Calculations on Ca5Au4 (space group P2_1/c) with r²SCAN yield an elastic constant C44 of 20.7 GPa, an elastic constant C55 of 18.5 GPa, an elastic constant C66 of 20.9 GPa, an elastic constant C15 of -3.4 GPa, an elastic constant C25 of -2.6 GPa and an elastic constant C35 of -6.2 GPa.
With r²SCAN, we obtain for PuRh2Si2 (space group I4/mmm) a mean ε2 over 800–2500 nm (interband only, no Drude term) of 40.
Calculations on Ti3Fe8Pt (space group P3m1) with r²SCAN yield a per-atom electron population of the occupied Ti(3d) states of 2.9, a centre of gravity of the occupied Ti 3d states with respect to the Fermi energy of -2.08 eV, a per-atom electron population of the occupied Fe(3d) states of 6.8, a centre of gravity of the occupied Fe 3d states with respect to the Fermi energy of -2.64 eV, a per-atom electron population of the occupied Pt(5d) states of 9.0 and a centre of gravity of the occupied Pt 5d states with respect to the Fermi energy of -3.86 eV.
Calculations on Ba2AuSnSe5 (space group Cmc2_1) with r2SCAN+rVV10 yield an avg. Bader charge (Ba) of 1.44 e, an avg. Bader charge (Au) of -0.04 e, an avg. Bader charge (Sn) of 1.34 e and an avg. Bader charge (Se) of -0.84 e.
Calculations on TiCrAs2 (space group P-3m1) with r²SCAN yield a logarithmic volume derivative of the magnetic moment of 0.87 and a hydrostatic bulk modulus of 106 GPa.
Calculations on NaH2PO4 (space group P21/c) with r²SCAN yield a m*_DOS (electrons) of 0.52 m0, an effective DOS Nc (T = 300 K) of 9.5e+18 cm^-3, an energy difference between the first and second conduction bands of 0.71 eV, a hole effective mass mp* of 23 m0, a m*_DOS,h of 12 m0 and a VB effective density of states at room temperature of 9.9e+20 cm^-3.
With r2SCAN+rVV10 shifted to the HSE06 gap, we obtain for Ba2SrCaSb2O (space group Immm) a theoretical E_onset − Eg of 0.06 eV, a threshold energy for direct absorption of 10 per micrometer of 2.44 eV, a coefficient of direct absorption for 589 nm light of 7.2 per μm and an ideal solar cell efficiency for a 0.5 μm thick absorber with direct absorption only of 27.3 %.
With HSE, we obtain for Gd2Si2O7 (space group P4_12_12) a theoretical bandgap of 6.6 eV.
Calculations on Y2Cu2O2SeS (space group P4mm) with r²SCAN yield an avg. Bader charge (Y) of 2.16 e, an avg. Bader charge (Cu) of 0.39 e, an avg. Bader charge (O) of -1.41 e, an avg. Bader charge (Se) of -1.11 e and an avg. Bader charge (S) of -1.16 e.
Calculations on LaAu8Al2 (space group P-1) with r²SCAN yield a per-atom electron population of the occupied La(5d) states of 2.3, a centre of gravity of the occupied La 5d states with respect to the Fermi energy of -3.35 eV, a per-atom electron population of the occupied La(4f) states of 0.2, a centre of gravity of the occupied La 4f states with respect to the Fermi energy of -2.69 eV, a per-atom electron population of the occupied Au(5d) states of 9.7 and a centre of gravity of the occupied Au 5d states with respect to the Fermi energy of -4.97 eV.
Calculations on DyNi2P2 (space group I4/mmm) with r²SCAN yield a volume-normalised absorption cross-section of a small spherical particle in water over 400–700 nm of 16 μm²/μm³ and a volume-normalised absorption cross-section of a small spherical particle in water over 700–1350 nm of 6.0 μm²/μm³.
With r²SCAN, we obtain for Ti3TaN (space group C2/m) a Ti–N nearest-neighbor distance of 2.05 Å and a Ti–Ta nearest-neighbor distance of 2.80 Å.
Calculations on NbNiAl2 (space group P4/mmm) with r²SCAN yield a bulk elastic modulus of 164 GPa.
Calculations on C16H20Cl2N4O4 (space group C2) with r2SCAN+rVV10 yield a formation energy per atom of -0.3 eV per atom.
Calculations on SrIrGe2Si (space group I4mm) with r²SCAN yield a density of electronic states at εF of 0.33 per eV per atom.
Calculations on the Mössbauer signal from 99Ru nuclei in ScRu2Sn (space group P4/mmm) with r²SCAN yield a Ru isomer shift relative to Ru metal of -0.52 mm/s, a nuclear quadrupole coupling constant of ruthenium of -0.28 mm/s, a main component Vzz of the EFG tensor at Ru of -3.58 ×10²¹ V/m² and a Ru quadrupolar asymmetry parameter ηQ of 0.00.
With r²SCAN, we obtain for the Mössbauer signal from 193Ir nuclei in CrNi2Ir (space group I-4m2) an Ir isomer shift relative to Ir metal of 1.27 mm/s.
With r²SCAN, we obtain for Ca2Au12Zn5 (space group R-3m) an interband contribution to ε2 at 3 eV of 5.2 and an interband contribution to ε2 at 5 eV of 5.3.
With r2SCAN+rVV10, we obtain for GaAlSb2 (space group R3m) a B/G of 1.70, a longitudinal sound velocity vL of 4.54 km s⁻¹, a S-wave velocity VS of 2.61 km s⁻¹, a Debye velocity of 2.90 km s⁻¹, a Debye temp. of 281 K and a κph,min of 0.58 W/(m K).
With r²SCAN, we obtain for La2PdGa3Ge4 (space group P-4m2) a per-atom electron population of the occupied Ga(4s) states of 1.1, a centre of gravity of the occupied Ga 4s states with respect to the Fermi energy of -7.12 eV, a per-atom electron population of the occupied Ga(4p) states of 2.0, a centre of gravity of the occupied Ga 4p states with respect to the Fermi energy of -4.54 eV, a per-atom electron population of the occupied Ge(4s) states of 1.3 and a centre of gravity of the occupied Ge 4s states with respect to the Fermi energy of -8.75 eV.
Calculations on Mg6Rh5Cu (space group Immm) with r²SCAN yield a bare conduction-electron plasma energy Ep of 5.13 eV, a minimum principal-axis bare plasma energy ħω_p,min of 4.82 eV, a lowest bulk plasmon energy of 15.10 eV, a plasmonic quality factor −ε1/ε2 at 633 nm of 0.49, a total solar absorptance of an opaque surface of 34 % and a fraction of daylight transmitted by a 10-nm-thick film of 28 %.
Calculations on CaMg2Ga2 (space group C2/m) with r²SCAN yield an absolute value of the nuclear quadrupole coupling constant of magnesium of 5.68 MHz, a maximum magnesium nuclear quadrupole resonance (NQR) frequency of 1.69 MHz, a main component Vzz of the EFG tensor at Ga of 3.31 ×10²¹ V/m², a Ga quadrupolar asymmetry parameter ηQ of 0.70, an absolute value of the nuclear quadrupole coupling constant of gallium of 13.7 MHz and a maximum gallium nuclear quadrupole resonance (NQR) frequency of 7.39 MHz.
Calculations on Ca3Cu2Ga4 (space group C2/m) with r²SCAN yield a reflectance at 450 nm of 55 %, a reflectance at 550 nm of 67 %, a reflectance at 633 nm of 68 % and a reflectance at 650 nm of 68 %.
With HSE, we obtain for K3Lu(PO4)2 (space group P2_1/m) a theoretical minimum direct band gap of 6.87 eV and a theoretical E_gap with SO coupling of 6.87 eV.